Simulation summary

Compound  Case  Functional  Remark  Result
non-crystalline InGaZnO4  reaction Zn-O + H2S → Zn-SH + H-O of one molecule with one Zn-O bond, at one 1.97 Å bond picked for a low transition state and for a low product, with the attacked Zn bonded to 4 O, and the leaving O to 2 Zn and 2 In at angles of 84°, 113° and 166° to the bond  transition-state theory on r2SCAN+rVV10  not checked against measurements; a learned potential made the glass; other bonds change too; the search is unsure in glasses with a metal; the attacked bond doesn't fully break; no tunnelling or back reaction  reaction rate per bond at 400 °C in equilibrium with a gas reservoir at 1 bar (log10 of the value in s⁻¹) -4.8; reaction rate per bond at 900 °C in equilibrium with a gas reservoir at 1 bar (log10 of the value in s⁻¹) -0.8
non-crystalline La2Si2O7  reaction Si-O + HBr → Si-Br + H-O of one molecule with one Si-O bond, at one 1.66 Å bond picked for a low transition state, with the attacked Si bonded to 4 O, and the leaving O to 2 Si at an angle of 123° to the bond  transition-state theory on r2SCAN+rVV10  not checked against measurements; a learned potential made the glass; other bonds change too; the search is unsure in glasses with a metal; the highest of 2 saddles; rough, as the saddle's unstable mode wasn't resolved; no tunnelling or back reaction  reaction rate per bond at 400 °C in equilibrium with a gas reservoir at 1 bar (log10 of the value in s⁻¹) -5.5; reaction rate per bond at 900 °C in equilibrium with a gas reservoir at 1 bar (log10 of the value in s⁻¹) -1.0
a-SiOₓ (x = 1.5, Si44O66 model)  reaction Si-O + NH3 → Si-NH2 + H-O of one molecule with one Si-O bond, at one 1.61 Å bond picked as typical, with the attacked Si bonded to 4 O, and the leaving O to 2 Si at an angle of 165° to the bond  transition-state theory on r2SCAN+rVV10  not checked against measurements; the glass is a bond-switching model; other bonds change too; may be several orders of magnitude too high; no tunnelling or back reaction  reaction rate per bond at 25 °C in equilibrium with a gas reservoir at 1 bar (log10 of the value in s⁻¹) -30.2
non-crystalline CaMgSi2O6  reaction Mg-O + NH3 → Mg-NH2 + H-O of one molecule with one Mg-O bond, at one 1.96 Å bond picked as typical, with the attacked Mg bonded to 4 O, and the leaving O to 1 Si, 1 Mg and 1 Ca at angles of 104° and 127° to the bond  transition-state theory on r2SCAN+rVV10  not checked against measurements; a learned potential made the glass; other bonds change too; may be several orders of magnitude too high; the search is unsure in glasses with a metal; the attacked bond doesn't fully break; no tunnelling or back reaction  reaction rate per bond at 25 °C in equilibrium with a gas reservoir at 1 bar (log10 of the value in s⁻¹) -24.4